First-principles data

crystal; case; theory; remark; Gibbs free energy of the product complex relative to the separated reactants at 25 °C [kJ mol⁻¹]
Ge-Si bond breaking by OH⁻(aq) in SiGe modeled as a Ge(GeH3)2(OH)-SiH3 cluster; 3 further explicit waters, etchant at 1 mol/L, associative path; r2SCAN-D4/SMD//B3LYP-D4; this method missed its lab check; 3.8
the aqueous cleavage of the Sc-O bond of Sc(OH)2(H2O)-OSc(OH)2(H2O) (a cluster model of Sc2O3) by HF; 3 further explicit waters, etchant at 1 mol/L, a path on which the metal first binds the new group; ωB97M-V/SMD//B3LYP-D4; "this method missed its lab check; includes the metal's uptake of water; the metal may hold too few waters; forms with a further bridge, which can be much lower, were left out"; -96.5
the aqueous cleavage of the Si-N bond of Si(NHSiH3)2(OH)-NHSiH3 (a cluster model of silicon nitride) by HF2⁻; 3 further explicit waters, etchant at 1 mol/L, associative path; r2SCAN-D4/SMD//B3LYP-D4; this method missed its lab check; -40.6
Si–N bond rupture upon HF attack on the silicon nitride model compound Si(NH2)2F-NHSiH3 in aqueous media; 6 further explicit waters, etchant at 1 mol/L, associative path; ωB97M-V/C-PCM//B3LYP-D4; this method missed its lab check; -90.0
Si-C bond breaking in the SiF3-CH(SiH3)2 model cluster for SiC or SiCO (etch species: HF2⁻, solvent: water); 3 further explicit waters, etchant at 1 mol/L, associative path; ωB97M-V/SMD//B3LYP-D4; this method missed its lab check; -119.2
aqueous-phase Si-N cleavage by HF + H3PO4 in Si(NHSiH3)3-NH2 (SiN cluster model); 3 further explicit waters, etchant at 1 mol/L, its parts already together, associative path; r2SCAN-D4/SMD//B3LYP-D4; this method missed its lab check; -86.9
acid attack by aqueous H3O⁺ on the silicon nitride model cluster Si(NH2)2F-NHSiH3 with hydrolysis of its Si–N bond; no further explicit waters, etchant at 1 mol/L, associative path; LC-ωPBE-D3(BJ)/SMD//B3LYP-D4; "this method missed its lab check; with so few waters the separated reactants lie too high, so the etchant seems too reactive"; -89.6
HF-induced splitting of GeCl3-OGeH3 (GeO2 model cluster) at its Ge–O bond under aqueous conditions; 3 further explicit waters, etchant at 1 mol/L, associative path; r2SCAN-D4/SMD//B3LYP-D4; this method missed its lab check; 9.7
cleavage of the Si–H bond in the SiGe cluster model Si(GeH3)(OH)2-H by aqueous F⁻; 3 further explicit waters, etchant at 1 mol/L, associative path; DLPNO-CCSD(T)/CBS//B3LYP-D4 plus ωB97M-V/SMD solvation; this method missed its lab check; -65.1
Ge-H bond cleavage in Ge(SiH3)(OH)2-H (SiGe cluster model) by aqueous OH⁻; 3 further explicit waters, etchant at 1 mol/L, associative path; LC-ωPBE-D3(BJ)/SMD//B3LYP-D4; this method missed its lab check; -3.0
Si–Ge bond cleavage in Si(GeH3)(OH)2-GeH3 (a cluster model of SiGe) by aqueous F⁻ in the presence of NH4⁺; 3 further explicit waters, etchant at 1 mol/L, its parts already together, associative path; ωB97M-V/C-PCM//B3LYP-D4; this method missed its lab check; -75.5
aqueous oxidation of the Si-As bond of Si(OH)3-AsH2 (a cluster model of arsenic-doped silicon) by peracetic acid; 3 further explicit waters, etchant at 1 mol/L, multistep oxidation; LC-ωPBE-D3(BJ)/SMD//B3LYP-D4; this method missed its lab check; -381.1
wet-etch step in which aqueous F⁻ breaks the Ti-O bond of the TiO2 cluster model TiF3-OTi(OH)3; 3 further explicit waters, etchant at 1 mol/L, a path on which the metal first binds the new group; ωB97M-V/C-PCM//B3LYP-D4; "this method missed its lab check; includes the metal's uptake of water; the metal may hold too few waters; forms with a further bridge, which can be much lower, were left out"; -47.8
splitting of the silicon model compound Si(SiH3)(OH)F-SiH3 at the Si-Si bond by the OH⁻ anion in water; 3 further explicit waters, etchant at 1 mol/L, associative path; DLPNO-CCSD(T)/CBS//B3LYP-D4 plus ωB97M-V/SMD solvation; this method missed its lab check; -135.5
the aqueous cleavage of the Si-N bond of Si(OH)-NH at a corner of the cage Si4(NH)6, whose other corners bear H (a cluster model of silicon nitride) by F⁻; 3 further explicit waters, etchant at 1 mol/L, associative path; LC-ωPBE-D3(BJ)/SMD//B3LYP-D4; this method missed its lab check; -52.3
aqueous cleavage of the Si-H bond of Si(SiH3)(NH2)(OH)-H (a cluster model of silicon with nitrogen) by HF2⁻; 3 further explicit waters, etchant at 1 mol/L, associative path; LC-ωPBE-D3(BJ)/SMD//B3LYP-D4; this method missed its lab check; -95.9